When the complex formed by substitutional scandium on the hafnium site and hydrogen at an interstitial site in baddeleyite-type HfO2 (net spin 1 μB at charge -1 and 0 μB at charge -2) is calculated with DD-r2SCAN (remark: one charge is never the lowest (negative U); the pair isn't bound at some charges; such values missed their lab check), the vertical photoionization energy (electron release from charge -2) is 4.94 eV.